{"formula": "AlCu3", "sg": "Pmmn", "case": "Al_Cu, the 4e Cu site, with the a axis shorter than b", "xc": "PBEsol + defect scattering theory", "remark": "not checked against measurements", "direction-averaged residual resistivity per atomic percent in the dilute limit [μΩ cm per at.%]": 2.46}
{"formula": "Cr(CO)6 on H-precovered Ru(0001) at one monolayer, H in fcc hollows", "case": "coverage 0.99 per nm², intact", "xc": "rev-vdW-DF2", "remark": "not checked against measurements", "electronic adsorption energy ΔE_ads, exothermic negative [eV]": -0.34}
{"formula": "one added water molecule (whole or as two hydroxyls) in amorphous In-Ga oxide (In:Ga = 2:1)", "case": "at a site beside a void where it rests at charge 0 as two hydroxyls, with O bonded to Ga at 1.86 Å, In at 2.16 Å, and O bonded to Ga at 1.87 Å, In at 2.17 Å, Fermi level at the conduction band minimum, against water vapour", "xc": "HSE06 hybrid DFT", "remark": "a learned potential made the glass; not checked against measurements, and a related check on crystals missed; without dispersion; one site in one model", "charged-state formation energy (q = 0) [eV]": -0.65}
{"formula": "a-InGaZnO (In:Ga:Zn = 1:3:6)", "case": "42 Zn atoms, defect-free, quenched sample 3", "xc": "r2SCAN meta-GGA", "remark": "not checked against measurements; a learned potential made the glass", "atom-to-atom spread (1σ) of the initial-state Zn 1s shift [eV]": 0.20, "most negative Zn 1s core-level binding-energy shift from the average (initial-state approximation) [eV]": -0.66, "highest initial-state Zn 1s binding energy minus the mean for the same atoms [eV]": 0.39}
{"formula": "amorphous In-Ga-Zn oxide (In:Ga:Zn = 3:1:2)", "case": "O atom (neighbours Zn at 1.98 Å (which has 4 O), In at 2.14 Å (6 O), In at 2.23 Å (6 O), In at 2.24 Å (6 O)), defect-free, quenched sample 2, 1 eV broadening, energy scale calibrated to ZnO's measured peak", "xc": "r2SCAN with a full core hole", "remark": "not checked against measurements; a learned potential made the glass", "X-ray absorption cross-section σ at O K-edge peak 1 of 4 [Mb]": 1.04, "σ_peak (O K-edge, 2nd of 4 peaks) [Mb]": 0.74, "O K-edge absorption cross section at the 3rd of 4 peaks [Mb]": 0.64, "O K-edge XAS peak cross-section (peak 4 of 4) [Mb]": 0.36}
{"formula": "initially unmodified, bare monoclinic ZrO2(-111) in which 0.8 O per square nanometre have each given way to 2 Br", "case": "reaction O(surface) + Br2(g) → 2 Br(surface) + 1/2 O2(g), 1.33 nm² cell", "xc": "RPBE//r2SCAN+rVV10", "remark": "not checked against measurements", "coverage-averaged reaction energy, 0 → this coverage [eV]": 0.04}
{"formula": "Ta vacancy on CuAl2-structured Ta2Si(211) with Si termination", "case": "ideal cut", "xc": "PBEsol + transition-state theory with r2SCAN vibrations", "remark": "the same calculation in r2SCAN missed its lab check on pure metals' adatoms; another, rearranged cut of this plane is lower; this ideal face wouldn't be stable in equilibrium", "log₁₀(D∥ / cm² s⁻¹) of the defect at 300 °C, parallel to [-111]": -15.7, "log₁₀ δD (surface mass transport, cm³/s, 100 °C, along [-111], stoichiometric)": -35.9, "log₁₀ δD (surface mass transport, cm³/s, 300 °C, along [-111], stoichiometric)": -27.0, "log₁₀ δD (surface mass transport, cm³/s, 400 °C, along [-111], stoichiometric)": -24.5}
{"formula": "bare amorphous InGaZnO4", "case": "C atom (bonded to O and Co) of intact adsorbed CoCp(CO)2, coverage 0.86 per nm²", "xc": "r2SCAN ΔSCF on r2SCAN+rVV10 geometries", "remark": "its lab check passed, but had no case like this; one small patch, and a learned potential made the glass; a bond of the surface opens; less sure, as electrons probably drifted into a level that the hole pulls down", "C 1s BE (vs. E_vac of the adsorbate-free surface, one-point calibration to experiment) [eV]": 292.96}
{"formula": "elementary step hfac* + HCOOH* → H(hfac)* + HCOO* over Ir(211)", "case": "Hhfac: hexafluoroacetylacetone (enol), hfac: hexafluoroacetylacetonate", "xc": "harmonic transition-state theory on optB88-vdW//rev-vdW-DF2", "remark": "the same calculation in rev-vdW-DF2 missed its lab check on barriers", "log10 of the forward rate constant in s⁻¹ at 200 °C, per site at unit coverages": 8.0, "log10 of the forward rate constant in s⁻¹ at 300 °C, per site at unit coverages": 8.7, "log10 of the forward rate constant in s⁻¹ at 400 °C, per site at unit coverages": 9.1, "log10 of the backward rate constant in site⁻¹ s⁻¹ at 300 °C and unit coverages": 3.1}
{"formula": "a-InGaZnO (In:Ga:Zn = 4:1:1)", "case": "O atom (bonded to 3 In; 3.74 Å from the defect) at interstitial H (charge -1; as a hydroxyl; nearest metals In at 2.3 Å, Zn at 2.4 Å, In at 2.5 Å, Zn at 2.5 Å and In at 2.7 Å)", "xc": "r2SCAN meta-GGA", "remark": "such values missed their lab check; a learned potential made the glass; it may ionize in a larger cell; metals trap two of the electrons, and in HSE06 such forms are almost never as stable as charge +1", "nuclear quadrupole coupling constant C_Q of ¹⁷O [MHz]": 2.77, "electric-field-gradient (EFG) asymmetry η": 0.35}
{"formula": "Zn at the Σ11 STGB (boundary plane (113), tilt axis [1-10]) in fcc Cu", "case": "substituting for Cu, 1.18 solute atoms per nm²", "xc": "r2SCAN + Landauer transport", "remark": "this method missed its lab check on pure metals' clean boundaries; may not be converged", "additional specific resistance due to the solute [fΩ m²]": 0.0009, "area-normalized resistance [fΩ m²]": 0.0659, "average electron reflection coefficient [%]": 6.96, "Landauer conductance divided by cross-sectional area [×10¹⁵ S/m²]": 1.055}
{"formula": "gas-phase dissociative ionization e⁻ + Ir(chd) → Ir⁺ + chd + 2 e⁻", "case": "chd: 1,3-cyclohexadiene", "xc": "ωB97M-V//ωB97X-D3(BJ)", "remark": "not checked against measurements; includes a large, rough spin-orbit shift; a ground state's spin is unsure", "Eth (thermochemical, 0 K) [eV]": 10.94}
{"formula": "wurtzite GaN", "sg": "P63mc", "case": "Bi on Ga's site", "xc": "r2SCAN with HSE06 band edges", "zero-phonon transition energy for hole capture by the q = 0 defect [eV]": 1.96, "lattice relaxation energy for hole capture by the 0 charge state [eV]": 0.52, "avg. phonon energy (h⁺ capture at q = 0) [meV]": 65, "lower bound on the Huang–Rhys factor S for hole capture in charge state 0": 7.9, "classical hole capture barrier (q = 0) [eV]": 1.02, "FWHM at 300 K of the luminescence from hole capture by a centre of charge 0 [eV]": 0.47}
{"formula": "Mg-doped polar orthorhombic Hf0.5Zr0.5O2 (Pca2₁) with Mg on 3.12% of cation sites and charge-compensating vacancies on 1.56% of O sites", "case": "(111) film at +3% biaxial strain, one quasi-random Zr16Hf15MgO63 cell, uniform polarization reversal with oxygen crossing the cation planes, through Pbcm", "xc": "DFT (PBEsol)", "remark": "not checked against measurements", "energy barrier for polarization reversal [meV per formula unit]": 158.4, "relative energy of the reversed state (initial state = 0, dopants not redistributed) [meV per formula unit]": -4.2, "half the switched polarization along c [μC cm⁻²]": 73.2}
{"formula": "the aqueous oxidation of the Si-Ge bond of SiH3-GeH3 (a cluster model of SiGe) by peracetic acid", "case": "3 further explicit waters, etchant at 1 mol/L, one-step oxidation", "xc": "PBE0-D3(BJ)/SMD//B3LYP-D4", "remark": "this method missed its lab check; the change with temperature is unreliable; ωB97M-V's barriers for Ge and SiGe are far above those from measured etch rates", "base-10 logarithm of the per-bond Eyring rate in s⁻¹ at 80 °C and an etchant concentration of 1 mol L⁻¹": -3.4}
{"formula": "a shorted capacitor of polar (Pca21) HfO2 (111) between Ru(0001) electrodes", "case": "6 cation planes thick, hcp Ru strained to fit the film, abrupt single-domain model, polarization counted from cubic fluorite, polarized from bottom to top, with one O vacancy just above cation plane 1 from the bottom (by its place in the cubic fluorite), on a site that is fourfold in the bulk, one per 45 Å², neutral cell, planes counted from the interface that the polarization points away from", "xc": "r2SCAN+rVV10", "remark": "not checked against measurements", "out-of-plane polar cation–anion displacement δz in cation plane 1 [Å]": -0.15, "out-of-plane polar cation–anion displacement δz in cation plane 2 [Å]": 0.19, "out-of-plane polar cation–anion displacement δz in cation plane 3 [Å]": 0.18, "out-of-plane polar cation–anion displacement δz in cation plane 4 [Å]": 0.19, "out-of-plane polar cation–anion displacement δz in cation plane 5 [Å]": 0.18, "out-of-plane polar cation–anion displacement δz in cation plane 6 [Å]": 0.24}
{"formula": "diamond cubic Si", "sg": "Fd-3m", "case": "interstitial Fe next to interstitial H, charge +2, Cs symmetry, local vibrational mode: the only one found about its light atoms, an asymmetric Si-H-Si stretch", "xc": "r2SCAN meta-GGA", "remark": "further local modes may be missing", "KE(defect H)/KE(mode)": 0.99, "angular deviation from ⟨111⟩ of the motion of the hydrogen atom in the defect [degrees]": 0}
{"formula": "gaseous Zn(OEt)2", "case": "name: diethoxozinc", "xc": "ωB97M-V without VV10//ωB97X-D3(BJ)", "μ_tot [D]": 1.97}
{"formula": "β-Ga2O3", "case": "Li_i, charge +1, no free-carrier scattering, 1e20 defects/cm³, 300 K, relaxation-time approximation", "xc": "r2SCAN + T-matrix and Boltzmann transport", "remark": "this method missed its lab check on dopants that give free carriers; the defect's scattering is probably a little low", "phonon frequency at 50% cumulative lattice thermal conductivity [THz]": 2.1, "phonon mean free path at 50% cumulative thermal conductivity [nm]": 83}
{"formula": "wurtzite-type Al0.75Sc0.25N with calcium substituted on 4.17% and silicon on 4.17% of the cation sites", "case": "stress-free, one quasi-random Al32Sc12Si2Ca2N48 cell", "xc": "DFT-LDA", "remark": "the same calculation in r2SCAN+rVV10 missed its lab check", "εxx^∞ (x ⊥ c)": 5.23, "high-frequency dielectric constant parallel to the c axis": 5.47}
{"formula": "gaseous SiMe2(OMe)", "case": "name: methoxodimethylsilicon", "xc": "ωB97M-V//ωB97X-D3(BJ)", "change in cation energy upon geometry optimization from the neutral structure [eV]": -1.25, "change in anion energy upon geometry optimization from the neutral structure [eV]": -0.60}
{"formula": "the gas-phase reaction Hf(MeCp)2(CH3)2 + B(OH)(OSiH3)2 → Hf(OB(OSiH3)2)(MeCp)(CH3)2 + MeCpH", "case": "second reactant: a molecular model of boron's hydroxyl; surface modeled: silica; MeCpH: 1-methylcyclopentadiene", "xc": "r2SCAN-D4//ωB97X-D3(BJ)", "remark": "not checked against measurements; part of the path wasn't followed, so the barrier may be higher", "Δ‡H at 298 K (singlet PES, referenced to separated reactants) [kJ mol⁻¹]": 61.1}
{"formula": "loss of the cyclic CH2CH2CHCHCH2CHCHCH ligand from adsorbed Rh(cyclo-CH2CH2CHCHCH2CHCHCH) to the Rh(211) surface, leaving Rh*", "xc": "rev-vdW-DF2", "remark": "this method puts whole depositions too far uphill", "ΔrE for separately adsorbed species [eV]": 0.02}
{"formula": "Sn3Ti2", "sg": "Cmce", "case": "r2SCAN structure, axes a < c < b", "xc": "HSE06 hybrid DFT", "Fermi velocity averaged over the Fermi surface [×10⁵ m/s]": 4.41}